At the HSE06, on r2SCAN's cells level, Ba$_2$CdAs$_2$ (space group I4/mmm) shows a HSE06 gap's slope with pressure of -132.9 meV per GPa.
According to HSE06, on r2SCAN's cells, Ca$_4$LaSbTe$_4$ (space group Cmcm) has a HSE06 gap's slope with pressure of -68.8 meV per GPa and a slope of the HSE06 band gap with the logarithm of the volume of 2.92 eV.
According to HSE06, on r2SCAN's cells, K$_2$AgBi (space group Cmcm) has a HSE06 gap's slope with pressure of 200.9 meV per GPa.
At the HSE06, on r2SCAN's cells level, Cs$_3$OCl (space group Cmcm) shows a HSE06 gap's slope with pressure of 143.1 meV per GPa.
According to HSE06, on r2SCAN+rVV10's cells, double perovskite Rb$_2$AgSbCl$_6$ has a HSE06 gap's slope with pressure of -83.5 meV per GPa.
At the HSE06, on r2SCAN+rVV10's cells level, Cs2PdI6 (space group No. 139) shows a HSE06 gap's slope with pressure of -306.2 meV per GPa and a slope of the HSE06 band gap with the logarithm of the volume of 4.79 eV.
According to HSE06, on r2SCAN+rVV10's cells, Cs2AgSbI6 (space group P-3m1) has a HSE06 gap's slope with pressure of -203.1 meV per GPa.
According to HSE06, on r2SCAN's cells, K$_3$AcO$_3$ (space group Pm$\bar{3}$m) has a HSE06 gap's slope with pressure of -17.2 meV per GPa and a slope of the HSE06 band gap with the logarithm of the volume of 1.05 eV.